Calculated properties

Compound	Symmetry	Method	Alloy formation enthalpy from the Pmm2 parent compounds InGa3PAs3 and InGa3PSb3 [meV per atom]
InGa3PSb2As	Pmm2	r²SCAN+D3(BJ)	35.38